Computed values

At the r²SCAN level, BaLaNbO5 (P-1) shows a magnetic moment per atom of 0.00 μ_B/atom. At the r2SCAN+rVV10 level, Zr2OSe3 (P4/nmm) shows a magnetic moment per atom of 0.00 μ_B/atom. At the r2SCAN+rVV10 level, HfIrSiTe6 (P21/m) shows a magnetic moment per atom of 0.00 μ_B/atom. At the r²SCAN level, Ba2TiSiP4 (Fddd) shows a magnetic moment per atom of 0.00 μ_B/atom. At the r²SCAN level, MgScN (P3m1) shows a magnetic moment per atom of 0.04 μ_B/atom. According to r²SCAN, LaMgCu4 (F-43m) has a magnetic moment per atom of 0.00 μ_B/atom. At the r2SCAN+rVV10 level, Cr2SnBi4 (P21/m) shows a magnetic moment per atom of 0.01 μ_B/atom. According to r2SCAN+rVV10, BiPa2S6 (C2/m) (remark: the magnetic order is undecided) has a magnetic moment per atom of 0.11 μ_B/atom. According to r²SCAN, Zn2Ga2O5 (Pmc21) has a magnetic moment per atom of 0.00 μ_B/atom. At the r²SCAN level, ordered Mg2.5Zn1.5CoNi3 (R-3m) shows a magnetic moment per atom of 0.00 μ_B/atom. According to r2SCAN+U, LuCu7O12 (Im-3) has a magnetic moment per atom of 0.00 μ_B/atom. According to r²SCAN, LaZr3N5 (R3m) has a magnetic moment per atom of 0.00 μ_B/atom. At the r2SCAN+rVV10 level, GaSn3As5 (P3m1) shows a magnetic moment per atom of 0.00 μ_B/atom. At the r²SCAN level, BaB3C2N (Cmcm) shows a magnetic moment per atom of 0.00 μ_B/atom. At the r²SCAN level, Y2Ge (I4/mcm) (remark: the magnetic order is undecided) shows a magnetic moment per atom of 0.65 μ_B/atom. At the r²SCAN level, Sr3ZnSn3 (Imm2) shows a magnetic moment per atom of 0.00 μ_B/atom. At the r2SCAN+rVV10 level, SrSn3Se4 (Pm-3m) shows a magnetic moment per atom of 0.00 μ_B/atom. At the r²SCAN level, Li5Fe3Co2RuAs6 (Pmm2) shows a magnetic moment per atom of 0.00 μ_B/atom. According to r²SCAN, Mn6O6TeF6 (R-3) has a magnetic moment per atom of 0.00 μ_B/atom. According to r²SCAN, TaSiO4 (P3) has a magnetic moment per atom of 0.00 μ_B/atom. At the r2SCAN+rVV10 level, Cu2HfRuS5 (I-4) (remark: the magnetic order is undecided) shows a magnetic moment per atom of 0.02 μ_B/atom. At the r²SCAN level, Hf3GeO8 (I-42m) shows a magnetic moment per atom of 0.00 μ_B/atom. According to r²SCAN, Sc2IrO5 (P1) has a magnetic moment per atom of 0.02 μ_B/atom. At the r2SCAN+rVV10 level, IrSbTe4 (P-1) shows a magnetic moment per atom of 0.00 μ_B/atom.